When SbScO3 (R3m) is calculated with DFT (PBEsol), the volume is 14.5 Å³ per atom.
We ran SevenNet-l3i5 (machine-learned potential) on Y5N (R-3m) and found that its formation energy is -0.51 eV per atom.
When RaSb2O6 (P-31m) (-1.5% biaxial strain in the (0001) plane) is calculated with PET-MAD-S 1.6 (machine-learned potential), the energy relative to the unstrained cell is 5.139 meV/atom and the mean in-plane stress, positive in tension is -3.367 GPa.
We ran r2SCAN meta-GGA on ZnPbTi4N2 (P-6m2) (+1.6% biaxial strain in the (0001) plane) and found that its volume is 14.3 Å³ per atom.
When CdSiO3 (P21/c) is calculated with AM05, the electron effective mass is 0.38 electron masses.
We ran MACE-MPA-0 (machine-learned potential) on ScHfTi5Nb (Amm2) and found that its formation energy is 0.07 eV per atom.
When C18H16S2 (P21/c) (at 3 GPa) is calculated with r²SCAN+D3(BJ) (remark: doubtful: two programs disagree under rVV10), the hole mass (harmonic mean over directions) is 2.783 m_e.
When Y2Co2CIn2 (C2/m) (at 2.5 GPa) is calculated with r2SCAN meta-GGA, the longest distance from Co to its first shell of neighbours is 1.753 Å and the change in volume is -2.585 %.
We ran r2SCAN meta-GGA on a nanosheet of Hf3TiTe8 (remark: doubtful) and found that its work function is 4.86 eV.
We ran DFT (PBEsol) on BaZn2Si2O7 (Cmcm) (+3% shear strain between [100] and [001]) and found that its onset of strong absorption (10 per μm) is 5.127 eV, its reflectance at 589 nm is 8.359 %, its refractive index at 589 nm is 1.813, its extinction coefficient at 589 nm is 0.000, its refractive index at 193 nm is 2.082 and its extinction coefficient at 193 nm is 0.334.
When Sr2Pd3Sb4 (P-4m2) (on the lattice of Sr2Ni3Sb4) is calculated with HSE06 hybrid DFT, the density of states within about 0.2 eV of the Fermi level is 0.285 states/eV per atom.
We ran MVS on Sn2SeTe (P4/mmm) and found that its theoretical band gap is 0.00 eV.
We ran r2SCAN meta-GGA on triiron boride (Pnma) (-1% biaxial strain in the (010) plane) (remark: doubtful) and found that its energy relative to the unstrained cell is 2.133 meV/atom and its mean in-plane stress, positive in tension is -3.537 GPa.
We ran HSE06 hybrid DFT on Fe3GaN (Cmcm) (+1.5% biaxial strain in the (001) plane, other dimensions held) and found that its theoretical band gap is 0.00 eV.
When chalcopyrite copper gallium disulfide (I-42d) (-2% uniaxial strain along [110]) is calculated with GLLB-SC, the electron effective mass is 0.18 electron masses. In experiments on unstrained CuGaS2 (I-42d), the electron mass is 0.13 m_e (phase-shift-difference).
We ran HSE06+D3 on C16H12N8S2 (P-1) and found that its theoretical smallest direct gap is 2.896 eV.
When FePd3Ag (Cmcm) is calculated with EAM (force field), the volume is 14.6 Å³ per atom.
When LaYNi4Ga2 (P-6m2) is calculated with r2SCAN meta-GGA, the formation energy is -0.53 eV per atom.
When W3Ir (Pm-3n) is calculated with DFT (PBEsol), the bulk modulus is 341 GPa.
We ran GFN1-xTB (tight binding) on SnGe8C7 (P3m1) and found that its density of states within about 0.4 eV of the Fermi level is 0.274 states/eV per atom.
We ran MS0 on Pd5NiGe4 (Pm) (+1.5% uniaxial strain along [100]) and found that its density of states within about 0.2 eV of the Fermi level is 0.196 states/eV per atom.
When Fe2Pd8Ga (C2/m) is calculated with DFT (PBEsol), the density of states within about 0.4 eV of the Fermi level is 0.757 states/eV per atom, the spin polarisation near the Fermi level is -41.03 % and the largest spin moment on one atom is 3.139 μB.
When Ag3VS3Te (R3m) is calculated with r2SCAN meta-GGA, the volume is 27.6 Å³ per atom.
We ran WC on K2Au2ZrTe4 (C222) (remark: doubtful: it includes the strain energy of another functional's geometry) and found that its formation energy is -0.58 eV per atom.